Simulation summary

Zr4AsP3 (#166)
functional: r2SCAN meta-GGA
imaginary part of the dielectric constant due to interband transitions at 0.5 eV: 55
imaginary part of the dielectric constant due to interband transitions at 0.75 eV: 28
imaginary part of the dielectric constant due to interband transitions at 1 eV: 41
imaginary part of the dielectric constant due to interband transitions at 1.25 eV: 22
imaginary part of the dielectric constant due to interband transitions at 1.5 eV: 14
imaginary part of the dielectric constant due to interband transitions at 2 eV: 10

Heusler Pd2ZrAl (#225)
functional: r2SCAN meta-GGA
imaginary part of the dielectric constant due to interband transitions at 3 eV: 9.0
imaginary part of the dielectric constant due to interband transitions at 5 eV: 13

Pt3Zn2Al (#65)
functional: r2SCAN meta-GGA
imaginary part of the dielectric constant due to interband transitions at 3 eV: 12
imaginary part of the dielectric constant due to interband transitions at 5 eV: 6.2

LaAu4Ge (#63)
functional: r2SCAN meta-GGA
imaginary part of the dielectric constant due to interband transitions at 3 eV: 9.9
imaginary part of the dielectric constant due to interband transitions at 5 eV: 8.3

AgAuSe (C2/m)
functional: r2SCAN meta-GGA
imaginary part of the dielectric constant due to interband transitions at 3 eV: 11
imaginary part of the dielectric constant due to interband transitions at 5 eV: 8.8

RbLi2Au2Sb2 (#166)
functional: r²SCAN+rVV10
imaginary part of the dielectric constant due to interband transitions at 0.5 eV: 9.9
imaginary part of the dielectric constant due to interband transitions at 0.75 eV: 8.9
imaginary part of the dielectric constant due to interband transitions at 1 eV: 11
imaginary part of the dielectric constant due to interband transitions at 1.25 eV: 7.5
imaginary part of the dielectric constant due to interband transitions at 1.5 eV: 11
imaginary part of the dielectric constant due to interband transitions at 2 eV: 7.9

Sc2HfPt3 (#71)
functional: r2SCAN meta-GGA
imaginary part of the dielectric constant due to interband transitions at 3 eV: 9.2
imaginary part of the dielectric constant due to interband transitions at 5 eV: 13

Mg7Pd2In2 (Immm)
functional: r2SCAN meta-GGA
imaginary part of the dielectric constant due to interband transitions at 3 eV: 8.1
imaginary part of the dielectric constant due to interband transitions at 5 eV: 2.8

BaSrAgZn (F-43m)
functional: r2SCAN meta-GGA
imaginary part of the dielectric constant due to interband transitions at 3 eV: 6.7
imaginary part of the dielectric constant due to interband transitions at 5 eV: 3.5

Hf2ZrB6 (#191)
functional: r2SCAN meta-GGA
imaginary part of the dielectric constant due to interband transitions at 3 eV: 14
imaginary part of the dielectric constant due to interband transitions at 5 eV: 8.1

KIr2As2 (#139)
functional: r2SCAN meta-GGA
imaginary part of the dielectric constant due to interband transitions at 0.5 eV: 0.45
imaginary part of the dielectric constant due to interband transitions at 0.75 eV: 0.80
imaginary part of the dielectric constant due to interband transitions at 1 eV: 2.1
imaginary part of the dielectric constant due to interband transitions at 1.25 eV: 5.2
imaginary part of the dielectric constant due to interband transitions at 1.5 eV: 8.0
imaginary part of the dielectric constant due to interband transitions at 2 eV: 8.9

CaPd4CuGa2 (R-3m)
functional: r2SCAN meta-GGA
imaginary part of the dielectric constant due to interband transitions at 0.5 eV: 69
imaginary part of the dielectric constant due to interband transitions at 0.75 eV: 30
imaginary part of the dielectric constant due to interband transitions at 1 eV: 13
imaginary part of the dielectric constant due to interband transitions at 1.25 eV: 11
imaginary part of the dielectric constant due to interband transitions at 1.5 eV: 9.8
imaginary part of the dielectric constant due to interband transitions at 2 eV: 13

ZnSiP (#12)
functional: r2SCAN meta-GGA
imaginary part of the dielectric constant due to interband transitions at 3 eV: 9.5
imaginary part of the dielectric constant due to interband transitions at 5 eV: 19

Hf8Rh2O (#12)
functional: r2SCAN meta-GGA
imaginary part of the dielectric constant due to interband transitions at 3 eV: 15
imaginary part of the dielectric constant due to interband transitions at 5 eV: 8.6

Zr6AuAl (P4/mmm)
functional: r2SCAN meta-GGA
imaginary part of the dielectric constant due to interband transitions at 3 eV: 14
imaginary part of the dielectric constant due to interband transitions at 5 eV: 6.4

YFe3Si2 (#191)
functional: r2SCAN meta-GGA
imaginary part of the dielectric constant due to interband transitions at 3 eV: 13
imaginary part of the dielectric constant due to interband transitions at 5 eV: 9.0

Mg4Pd2Ag3 (#164)
functional: r2SCAN meta-GGA
imaginary part of the dielectric constant due to interband transitions at 0.5 eV: 52
imaginary part of the dielectric constant due to interband transitions at 0.75 eV: 19
imaginary part of the dielectric constant due to interband transitions at 1 eV: 8.3
imaginary part of the dielectric constant due to interband transitions at 1.25 eV: 4.6
imaginary part of the dielectric constant due to interband transitions at 1.5 eV: 3.1
imaginary part of the dielectric constant due to interband transitions at 2 eV: 2.0

Y4NiAl12 (Im-3m)
functional: r2SCAN meta-GGA
imaginary part of the dielectric constant due to interband transitions at 3 eV: 18
imaginary part of the dielectric constant due to interband transitions at 5 eV: 8.4

LaPd2PtSi (#99)
functional: r2SCAN meta-GGA
imaginary part of the dielectric constant due to interband transitions at 3 eV: 13
imaginary part of the dielectric constant due to interband transitions at 5 eV: 6.2

Mg7Au2 (#164)
functional: r2SCAN meta-GGA
imaginary part of the dielectric constant due to interband transitions at 3 eV: 6.1
imaginary part of the dielectric constant due to interband transitions at 5 eV: 1.8

Rb2Mg5Tl3 (I4/mmm)
functional: r2SCAN meta-GGA
imaginary part of the dielectric constant due to interband transitions at 3 eV: 13
imaginary part of the dielectric constant due to interband transitions at 5 eV: 1.0

HoOsB2 (#62)
functional: r2SCAN meta-GGA
imaginary part of the dielectric constant due to interband transitions at 3 eV: 12
imaginary part of the dielectric constant due to interband transitions at 5 eV: 9.9

BaPd2Si (#59)
functional: r2SCAN meta-GGA
imaginary part of the dielectric constant due to interband transitions at 0.5 eV: 9.8
imaginary part of the dielectric constant due to interband transitions at 0.75 eV: 27
imaginary part of the dielectric constant due to interband transitions at 1 eV: 23
imaginary part of the dielectric constant due to interband transitions at 1.25 eV: 19
imaginary part of the dielectric constant due to interband transitions at 1.5 eV: 19
imaginary part of the dielectric constant due to interband transitions at 2 eV: 11

Ti3TaGe2C2 (#156)
functional: r2SCAN meta-GGA
imaginary part of the dielectric constant due to interband transitions at 0.5 eV: 38
imaginary part of the dielectric constant due to interband transitions at 0.75 eV: 35
imaginary part of the dielectric constant due to interband transitions at 1 eV: 32
imaginary part of the dielectric constant due to interband transitions at 1.25 eV: 25
imaginary part of the dielectric constant due to interband transitions at 1.5 eV: 20
imaginary part of the dielectric constant due to interband transitions at 2 eV: 16